Task: estimate the MACE-MPA-0+D3(BJ) (machine-learned potential) result for Y substituting for In (site 1 of 2) in γ-InSe [R3m] (1 in 14).
Answer: substitution energy -1.76 eV

Q: What does DFT (r2SCAN) give for SrCa2Zn2 [P4/mbm] (remark: doubtful: the k-mesh, or the interpolation on it, may be too coarse)?
A: The lattice parameter a is 8.027 Å and the lattice constant c is 4.740 Å.

Q: What does DFT (PBEsol) give for a (100) thin film of Ag₄In₅ (t ≈ 10 Å, outermost In atoms replaced with Au) (remark: doubtful: the cells may differ in a second way, such as a distortion that only some of them made, so their differences needn't come from the stated change)?
A: The average nearest-neighbor distance is 2.812 Å, the thickness t measured between outermost atomic centres is 7.894 Å and the minimum distance d_min from a substitution site to any atom in the rest of the slab is 2.764 Å.

Task: estimate the DFT (r2SCAN) result for the (100) surface of SnHg3S4 [I-42m] (6.0 Å film).
Answer: valence band maximum below the vacuum level 6.08 eV